Simulation summary

A surface Hf atom (bonded to 4 O, and to 2 F of the adsorbate; 0.8 Å below the adsorbate-free surface's top heavy atom) beside reacted SiF4 (split into F3Si (on Hf and O) and F (on Hf)) on bare (001) surface of monoclinic HfO2 (adsorbate coverage of 0.95 per nm²) was studied in PBEsol ΔSCF on r2SCAN+rVV10 geometries (remark: its lab check passed, but had no case like this; the surface is metastable, as it has a lower form; other products may be lower; less sure for a transition metal in a compound), where its Hf 4f7/2 chemical shift referenced to the substrate's own Hf 4f7/2 line equals 0.32 eV.